Computed values

formula, case, method, lowest Hirshfeld spin population on one I atom, highest Hirshfeld spin population on one I atom
gaseous SnHI3⁺, "doublet, cation of: hydridotriiodotin", ωB97X-D3(BJ), -0.01, 0.50